GeSi7 (R3), +2.25% shear strain between [1-100] and [0001] | GFN1-xTB (tight binding) | DOS within ~0.2 eV of E_F 0.121 states/eV per atom | energy difference ΔE with respect to the unstrained lattice 1.492 meV atom⁻¹ | shear stress σ_s 1.019 GPa
tetragonal TaAs (No. 109), under biaxial strain of -1% in the (001) plane | GGA-PBE | lowest q = 0 optical phonon frequency ν_opt (minus sign if imaginary) 121.2 1/cm
tetragonal Pd3Fe (No. 123) | MACE-MPA-0 (machine-learned potential) (remark: not the ground state) | volume 14.8 Å³ per atom
RuWCN (Pmn21) | r²SCAN | DOS within ~0.2 eV of E_F 0.386 states/eV per atom